| Compound | Symmetry | System | Functional | Result |
|---|---|---|---|---|
| NiPtFe₄ | Cmmm, No. 65 | +1.6% biaxial strain in the (001) plane, other dimensions held | r²SCAN | DOS within ~0.2 eV of E_F 0.769 states/eV per atom; spin polarization around the Fermi energy -62.47 %; maximum spin magnetic moment on a single atom 2.960 μB |
| ZnPbMg₂Te₄ | Pm, No. 6 | +1% uniaxial strain along [100] | PBEsol | median optical excitation energy 3.728 eV; E(ε) − E(0) 0.305 meV atom⁻¹; uniaxial tensile stress (negative in compression) 0.315 GPa |